{"compound": "Na₃GaV₂O₄", "space_group": "R3̄m, No. 166", "method": "r2SCAN", "mean absorption cross section per unit volume of a small sphere in water at wavelengths from 700 to 1350 nm [μm² per μm³]": 3.0, "mean absorption cross section per unit volume of a small sphere in water at wavelengths from 400 to 700 nm [μm² per μm³]": 51.9}
{"compound": "Bi₄Sc₂In₆Ga₄O₂₁", "space_group": "Cm, No. 8", "method": "r2SCAN", "mean absorption cross section per unit volume of a small sphere in water at wavelengths from 700 to 1350 nm [μm² per μm³]": 30.5, "mean absorption cross section per unit volume of a small sphere in water at wavelengths from 400 to 700 nm [μm² per μm³]": 14.3}
{"compound": "Ba₄Ir₆O₁₉", "space_group": "I23, No. 197", "system": "wavelength: 633, thickness: 10", "method": "r2SCAN", "mean absorption cross section per unit volume of a small sphere in water at wavelengths from 700 to 1350 nm [μm² per μm³]": 14.6, "mean interband contribution to Im ε between 800 and 2500 nm": 19.6}
{"compound": "K8TaMo7O24", "space_group": "P4/mmm", "method": "r2SCAN", "mean absorption cross section per unit volume of a small sphere in water at wavelengths from 700 to 1350 nm [μm² per μm³]": 45.7, "mean absorption cross section per unit volume of a small sphere in water at wavelengths from 400 to 700 nm [μm² per μm³]": 4.7}
{"compound": "lithiated spinel LiTiO₂", "method": "r2SCAN", "mean absorption cross section per unit volume of a small sphere in water at wavelengths from 700 to 1350 nm [μm² per μm³]": 24.8, "mean absorption cross section per unit volume of a small sphere in water at wavelengths from 400 to 700 nm [μm² per μm³]": 13.4}
{"compound": "Ca₂BiMnSe₄", "space_group": "P4/mmm, No. 123", "system": "wavelength: 633, thickness: 10", "method": "r²SCAN+rVV10", "mean absorption cross section per unit volume of a small sphere in water at wavelengths from 700 to 1350 nm [μm² per μm³]": 31.8, "mean interband contribution to Im ε between 800 and 2500 nm": 1.7}
{"compound": "K2NiF4-type Sr₂MoO₄", "method": "r2SCAN", "mean absorption cross section per unit volume of a small sphere in water at wavelengths from 700 to 1350 nm [μm² per μm³]": 16.8, "mean absorption cross section per unit volume of a small sphere in water at wavelengths from 400 to 700 nm [μm² per μm³]": 10.0}